## Sr2MgAl3 in Cm, monoclinic
r2SCAN+SOC results
calculated VBM–CBM gap: 0.00 eV

## Mg3Nb2O8 in C2/m, monoclinic, uniaxially strained by -4.5% along [001]
HSE results
calculated VBM–CBM gap: 6.08 eV

## TlSbF4 in C2, monoclinic, +2% biaxial strain parallel to (001), zero out-of-plane strain
HSE results
calculated VBM–CBM gap: 5.47 eV

## ZrCoZnIn in F-43m, cubic
r²SCAN results
remark: doubtful: the gap is so narrow that the bands may be crossed or inverted
calculated VBM–CBM gap: 0.02 eV

## Ca2Zn2S3Se in Pm
r²SCAN results
calculated VBM–CBM gap: 2.00 eV

## vanadium diarsenide in P6422, hexagonal
r²SCAN results
calculated VBM–CBM gap: 0.00 eV

## CsRbIn2Br6 in Cm, monoclinic
DSH results
calculated VBM–CBM gap: 5.24 eV

## Sr2MnZnO2Te2 in Cm, monoclinic
r2SCANh results
calculated VBM–CBM gap: 2.68 eV

## BaPO3 in Fm-3m, cubic
SCAN results
calculated VBM–CBM gap: 1.29 eV

## Ti2ZnGa3 in R-3m
HSE12s+SOC results
calculated VBM–CBM gap: 0.00 eV

## Cs2Mg2PAs in P4mm, tetragonal
HSE results
calculated VBM–CBM gap: 1.95 eV

## TaV2C3 in P4/nmm, tetragonal, cell parameters taken from TaNb2C3
HSE results
calculated VBM–CBM gap: 0.00 eV